DFT results

Formula	Space group	Case	Theory	Remark	Surface energy γ [J m⁻²]
orthorhombic KPtRbTe2(100) surface	#44	8.0 Å film	HSE06	doubtful: it includes the strain energy of another functional's geometry	0.7
Mg4In4Sn	I4/mmm	(001) surface, 6.6 Å film	MACE-MPA-0 (machine-learned potential)	-	0.5
V4AgGaC2	P-6m2	(11-20) surface, 5.8 Å film	HSE12	doubtful: it includes the strain energy of another functional's geometry	2.6
tetragonal Ir8Nb(110) surface	#139	5.8 Å film	r²SCAN	-	3.0
ScAl2	P6/mmm	(11-20) surface, 11.1 Å film	LDA	doubtful: it includes the strain energy of another functional's geometry	1.5
rhombohedral Ag5Al2(10-11) surface	#166	12.5 Å film	PBEsol	-	1.1
orthorhombic AgBaS2ScSe(110) surface	#63	3.8 Å film	r²SCAN	-	0.6
orthorhombic Mo4TaTi(100) surface	#65	6.7 Å film	r²SCAN	-	3.0
trigonal Co3NiRu2(11-20) surface	#156	6.5 Å film	HSEsol	doubtful: it includes the strain energy of another functional's geometry	2.5
orthorhombic BaBi2CaZn(100) surface	#36	7.1 Å film	LDA	doubtful: it includes the strain energy of another functional's geometry	0.8
Ta3V3Rh2	R32	(10-10) surface, 6.0 Å film	r²SCAN+SOC	doubtful: it includes the strain energy of another functional's geometry	3.0
tetragonal Rb2TeCl6 (rubidium hexachlorotellurate(IV))	#87	(101) surface, 11.8 Å film	mBEEF	doubtful: it includes the strain energy of another functional's geometry	0.1
Cu7GaSi2	I4/mmm	(100) surface, 5.9 Å film	BEEF-vdW	doubtful: it includes the strain energy of another functional's geometry	1.1
monoclinic RhV4(010) surface	#12	6.2 Å film	SevenNet-l3i5 (machine-learned potential)	-	2.2
monoclinic SnY2Zn(100) surface	#11	11.2 Å film	r²SCAN	-	1.2
tetragonal BiBrCa4Te2(100) surface	#139	9.4 Å film	r²SCAN	-	0.4
monoclinic AgBr2I(100) surface	#12	7.4 Å film	LDA	doubtful: it includes the strain energy of another functional's geometry	0.2
tetragonal Cu4HfZn4(100) surface	#139	12.6 Å film	PET-OMat-S (machine-learned potential)	-	1.4
tetragonal Ga4ScV2(101) surface	#139	16.0 Å film	LDA	doubtful: it includes the strain energy of another functional's geometry	1.9
orthorhombic AlAu5Pd6(001) surface	#71	18.7 Å film	PBEsol	-	1.4
Ti2InGa	P4/mmm	(110) surface, 8.1 Å film	HSE06	doubtful: it includes the strain energy of another functional's geometry	1.6
orthorhombic CCr3N(110) surface	#63	7.9 Å film	HSE06	doubtful: it includes the strain energy of another functional's geometry	2.6
tetragonal Ag5Se4(101) surface	#87	11.8 Å film	vdW-DF-C09	doubtful: it includes the strain energy of another functional's geometry	0.1
trigonal LaLi2NaP2(11-20) surface	#164	10.7 Å film	PET-MAD-S 1.6+D3(BJ) (machine-learned potential)	-	1.2